Calculated properties

Crystal & Symmetry & Case & Functional & Remark & Result \\
\hline
methyl-terminated amorphous SiO$_{2}$ with residual OH (2.8 Si-CH$_{3}$ and 1.4 OH per nm²), a model of SiOCH & - & reaction O-H* + Ru(EtCp)2 → O-Ru(EtCp)* + EtCpH (Ru(EtCp)2 = bis(ethylcyclopentadienyl)ruthenium) at a full inhibitor layer of octylphosphonic acid (bound by OctPO3H2 + OH* → PC8H18O3* + H2O; 0.7 per nm²), 1.45 nm² surface unit cell & r²SCAN+rVV10 & one patch of a glass that a learned potential made; the slab may have a lower form & Bader charge of the reacting O atom at the transition state -1.44 e; Bader charge of the reacting H atom at the transition state 0.42 e; Bader charge of the reacting Ru atom at the transition state 0.81 e; Bader charge of the reacting C atom at the transition state -0.18 e \\
β-Ga$_{2}$O$_{3}$ & C2/m & substitutional Cr on the Ga site, on Ga bonded to 6 O at 2.00 Å on average, magnetization 2 μB per cell at charge +1 and 3 μB per cell at charge 0 & DD-r²SCAN & - & mass-weighted displacement ΔQ between the charge states (+1/0) 1.48 amu^½ Å; largest displacement of an atom between the charge states (+1/0) 0.11 Å \\
gaseous TaO2Cl⁺ & - & doublet, cation of: chlorodioxotantalum & ωB97X-D3(BJ) & - & harmonic wavenumber (mode 1 of 6 in ascending order) 159 cm-1; harmonic wavenumber (mode 2 of 6 in ascending order) 195 cm-1; harmonic wavenumber (mode 3 of 6 in ascending order) 227 cm-1; harmonic wavenumber (mode 4 of 6 in ascending order) 470 cm-1; harmonic wavenumber (mode 5 of 6 in ascending order) 611 cm-1; harmonic wavenumber (mode 6 of 6 in ascending order) 1033 cm-1 \\
an O vacancy in a stack of amorphous Ta2O5 between TiN(001) electrodes & - & 7.4 Å from the electrode's outer plane at interface 1, in the amorphous Ta2O5, at a site bonded to 2 Ta, 8.6×10¹³ per cm² & HSE & one site in one model & charge state at the electrode's Fermi level 0.00 e; number of Bader electrons that the electrode gains from the defect -0.02; shortest distance across the vacancy, Ta-Ta 4.05 Å \\